Calculated properties

According to HSE06, interstitial-type O defect near the interface of an orthorhombic Hf0.5Zr0.5O2(100) layer on non-crystalline Al2O3 (0.6 Å into the orthorhombic Hf0.5Zr0.5O2 from interface 1, bonded to 1 Al + 1 Hf + 1 O + 1 Zr at charge +2, bonded to 1 Al + 1 Hf + 1 Zr at charge -2) (remark: one site in one model; a metastable level; the defect moves or rebonds away from this site; this method missed its lab check; includes rebonding) has a vertical level above valence band of orthorhombic Hf0.5Zr0.5O2 (charge +2 to +1) of 5.62 eV, a relaxation energy after the vertical transition (charge +2 to +1) of 4.05 eV and a mass-weighted displacement ΔQ between the charge states (+2/+1) of 8.5 amu^½ Å.